Calculated properties

Compound; Symmetry; Method; Remark; Result
orthorhombic MgScO4B; No. 26; r2SCAN meta-GGA; signs depend on the cell's orientation; "piezoelectric coefficient d15 -3.4 pC/N; piezoelectric coefficient d24 3.4 pC/N; piezoelectric coefficient d31 -1.1 pC/N; piezoelectric coefficient d32 1.8 pC/N; piezoelectric coefficient d33 -1.0 pC/N"
orthorhombic VCu3O6; No. 36; r²SCAN and HSE06; signs depend on the cell's orientation; "piezoelectric coefficient d15 -1.7 pC/N; piezoelectric coefficient d24 -5.0 pC/N; piezoelectric coefficient d31 4.7 pC/N; piezoelectric coefficient d32 -2.9 pC/N; piezoelectric coefficient d33 -2.7 pC/N"
tetragonal NbTaCu6Te8; No. 115; r²SCAN+rVV10 and r²SCAN; signs depend on the cell's orientation; "piezoelectric coefficient d15 -3.8 pC/N; piezoelectric coefficient d31 -1.9 pC/N"
BiScTe3; R3m; r²SCAN+rVV10 and r²SCAN; signs depend on the cell's orientation; "piezoelectric coefficient d15 -17.7 pC/N; piezoelectric coefficient d22 -9.7 pC/N; piezoelectric coefficient d31 -2.0 pC/N; piezoelectric coefficient d33 -20.4 pC/N"
triclinic Sn2FeZnO6; No. 1; r²SCAN+U and HSE06; signs depend on the cell's orientation; "piezoelectric coefficient d21 -0.6 pC/N; piezoelectric coefficient d22 0.9 pC/N; piezoelectric coefficient d23 -0.2 pC/N; piezoelectric coefficient d24 -19.0 pC/N; piezoelectric coefficient d25 -9.1 pC/N; piezoelectric coefficient d26 -3.8 pC/N"
ZnGaON; Pmc21; r2SCAN meta-GGA; signs depend on the cell's orientation; "piezoelectric coefficient d15 -4.1 pC/N; piezoelectric coefficient d24 -7.0 pC/N; piezoelectric coefficient d31 -2.0 pC/N; piezoelectric coefficient d32 -3.2 pC/N; piezoelectric coefficient d33 5.8 pC/N"
monoclinic PtMnSbO6; No. 7; r²SCAN+U and HSE06; signs depend on the cell's orientation; "piezoelectric coefficient d31 2.0 pC/N; piezoelectric coefficient d32 2.4 pC/N; piezoelectric coefficient d33 -3.1 pC/N; piezoelectric coefficient d35 -1.3 pC/N"
BaAg2SiSe4; I222; r²SCAN+rVV10 and r²SCAN; signs depend on the cell's orientation; "piezoelectric coefficient d14 -0.4 pC/N; piezoelectric coefficient d25 8.4 pC/N; piezoelectric coefficient d36 1.0 pC/N"
CuFeV4O12; C2; r²SCAN+U and HSE06; signs depend on the cell's orientation; "piezoelectric coefficient d14 3.0 pC/N; piezoelectric coefficient d16 -2.5 pC/N; piezoelectric coefficient d21 3.3 pC/N; piezoelectric coefficient d22 -4.4 pC/N; piezoelectric coefficient d23 0.3 pC/N; piezoelectric coefficient d25 -0.1 pC/N"
orthorhombic Ga5P3Se2S; No. 25; r2SCAN meta-GGA; signs depend on the cell's orientation; "piezoelectric coefficient d15 4.3 pC/N; piezoelectric coefficient d24 4.9 pC/N; piezoelectric coefficient d31 1.1 pC/N; piezoelectric coefficient d32 0.1 pC/N; piezoelectric coefficient d33 -0.1 pC/N"
monoclinic Cu2CaSr3O6; No. 8; r²SCAN and HSE06; signs depend on the cell's orientation; "piezoelectric coefficient d11 -0.8 pC/N; piezoelectric coefficient d12 -0.3 pC/N; piezoelectric coefficient d13 0.6 pC/N; piezoelectric coefficient d15 -0.8 pC/N; piezoelectric coefficient d24 0.5 pC/N; piezoelectric coefficient d26 1.8 pC/N"
La3Au3Bi4; I-43d; r²SCAN+rVV10 and r²SCAN; signs depend on the cell's orientation; piezoelectric coefficient d14 -9.5 pC/N
triclinic Y11La5O24; No. 1; r2SCAN meta-GGA; signs depend on the cell's orientation; "piezoelectric coefficient d21 0.1 pC/N; piezoelectric coefficient d22 -0.2 pC/N; piezoelectric coefficient d23 -0.4 pC/N; piezoelectric coefficient d24 0.5 pC/N; piezoelectric coefficient d25 0.1 pC/N; piezoelectric coefficient d26 -0.3 pC/N"
monoclinic Sn2P2Se6; No. 7; r²SCAN+rVV10 and r²SCAN; signs depend on the cell's orientation; "piezoelectric coefficient d11 -6.0 pC/N; piezoelectric coefficient d12 -12.5 pC/N; piezoelectric coefficient d13 -7.5 pC/N; piezoelectric coefficient d15 34.1 pC/N; piezoelectric coefficient d24 18.5 pC/N; piezoelectric coefficient d26 -12.8 pC/N"
monoclinic BaB2Se4; No. 9; r²SCAN+rVV10 and r²SCAN; signs depend on the cell's orientation; "piezoelectric coefficient d31 3.5 pC/N; piezoelectric coefficient d32 -9.3 pC/N; piezoelectric coefficient d33 13.1 pC/N; piezoelectric coefficient d35 20.5 pC/N"
orthorhombic Na2CoH2P2O6; No. 19; r²SCAN+U and HSE06; signs depend on the cell's orientation; "piezoelectric coefficient d14 2.1 pC/N; piezoelectric coefficient d25 2.0 pC/N; piezoelectric coefficient d36 -0.1 pC/N"
trigonal AlGaTeS; No. 156; r²SCAN+rVV10 and r²SCAN; signs depend on the cell's orientation; "piezoelectric coefficient d15 3.7 pC/N; piezoelectric coefficient d22 2.9 pC/N; piezoelectric coefficient d31 0.2 pC/N; piezoelectric coefficient d33 -2.2 pC/N"
W2Se3S; P-6m2; r²SCAN+rVV10 and r²SCAN; signs depend on the cell's orientation; piezoelectric coefficient d22 0.0 pC/N
tetragonal CrGaNiO4; No. 91; r²SCAN+U and HSE06; signs depend on the cell's orientation; piezoelectric coefficient d14 0.1 pC/N
tetragonal MgBa2Ge2O7; No. 113; r2SCAN meta-GGA; signs depend on the cell's orientation; "piezoelectric coefficient d14 4.1 pC/N; piezoelectric coefficient d36 -2.1 pC/N"
BaMg2Al2N4; Cm; r2SCAN meta-GGA; signs depend on the cell's orientation; "piezoelectric coefficient d11 -0.5 pC/N; piezoelectric coefficient d12 -0.2 pC/N; piezoelectric coefficient d13 0.1 pC/N; piezoelectric coefficient d15 -0.6 pC/N; piezoelectric coefficient d24 0.3 pC/N; piezoelectric coefficient d26 -1.9 pC/N"
orthorhombic AlY3Se6; No. 36; r²SCAN+rVV10 and r²SCAN; signs depend on the cell's orientation; "piezoelectric coefficient d15 2.2 pC/N; piezoelectric coefficient d24 0.1 pC/N; piezoelectric coefficient d31 -0.5 pC/N; piezoelectric coefficient d32 -1.5 pC/N; piezoelectric coefficient d33 1.0 pC/N"
AgMg2GaSe4; I-42m; r²SCAN+rVV10 and r²SCAN; signs depend on the cell's orientation; "piezoelectric coefficient d14 -8.6 pC/N; piezoelectric coefficient d36 -6.2 pC/N"
orthorhombic Cs2S3; No. 36; r²SCAN+rVV10 and r²SCAN; signs depend on the cell's orientation; "piezoelectric coefficient d15 9.5 pC/N; piezoelectric coefficient d24 3.7 pC/N; piezoelectric coefficient d31 -11.5 pC/N; piezoelectric coefficient d32 4.4 pC/N; piezoelectric coefficient d33 7.9 pC/N"
orthorhombic SbO5As; No. 19; r2SCAN meta-GGA; signs depend on the cell's orientation; "piezoelectric coefficient d14 1.8 pC/N; piezoelectric coefficient d25 -0.2 pC/N; piezoelectric coefficient d36 0.9 pC/N"
monoclinic ZnCd2Te3; No. 9; r²SCAN+rVV10 and r²SCAN; signs depend on the cell's orientation; "piezoelectric coefficient d31 -0.8 pC/N; piezoelectric coefficient d32 -0.5 pC/N; piezoelectric coefficient d33 1.4 pC/N; piezoelectric coefficient d35 0.1 pC/N"
monoclinic KH2PO3S; No. 8; r2SCAN meta-GGA; signs depend on the cell's orientation; "piezoelectric coefficient d31 -1.5 pC/N; piezoelectric coefficient d32 2.6 pC/N; piezoelectric coefficient d33 4.3 pC/N; piezoelectric coefficient d35 -1.1 pC/N"
GaAlS3; Cc; r2SCAN meta-GGA; signs depend on the cell's orientation; "piezoelectric coefficient d31 0.9 pC/N; piezoelectric coefficient d32 3.1 pC/N; piezoelectric coefficient d33 -0.1 pC/N; piezoelectric coefficient d35 4.2 pC/N"
rhombohedral HfMgBi2O6; No. 146; r2SCAN meta-GGA; signs depend on the cell's orientation; "piezoelectric coefficient d11 -10.5 pC/N; piezoelectric coefficient d14 22.6 pC/N; piezoelectric coefficient d15 174 pC/N; piezoelectric coefficient d22 67.5 pC/N; piezoelectric coefficient d31 8.5 pC/N; piezoelectric coefficient d33 16.0 pC/N"
monoclinic Ag2GeS3; No. 9; r2SCAN meta-GGA; signs depend on the cell's orientation; "piezoelectric coefficient d31 -9.5 pC/N; piezoelectric coefficient d32 3.4 pC/N; piezoelectric coefficient d33 4.8 pC/N; piezoelectric coefficient d35 9.1 pC/N"
cubic Mg4P6ON12; No. 217; r2SCAN meta-GGA; signs depend on the cell's orientation; piezoelectric coefficient d14 2.0 pC/N
triclinic Ag2BaSiTeSe3; No. 1; r²SCAN+rVV10 and r²SCAN; signs depend on the cell's orientation; "piezoelectric coefficient d21 -4.6 pC/N; piezoelectric coefficient d22 6.7 pC/N; piezoelectric coefficient d23 -0.3 pC/N; piezoelectric coefficient d24 -1.8 pC/N; piezoelectric coefficient d25 -2.3 pC/N; piezoelectric coefficient d26 -8.3 pC/N"